| formula | case | method | remark | initial-state oxygen 1s core-electron binding energy minus its mean value in the film without defects [eV] | ΔEB(O 1s, initial state) with respect to the same site in the defect-free cell [eV] |
|---|---|---|---|---|---|
| melt-quenched amorphous InGaZnO₄ (quench rate 3 K/ps) | O atom (bonded to 3 Ga; 3.92 Å from the defect) at an O vacancy holding two H (charge 0; as two H on metals; the missing O was bonded to 2 In, 1 Ga and 1 Zn; nearest metals Ga at 1.7 Å, Zn at 2.0 Å, In at 2.2 Å, In at 2.6 Å and Zn at 3.3 Å) | r2SCAN | not checked against measurements; a learned potential made the glass; with the core hole its sign may differ | 0.23 | 0.00 |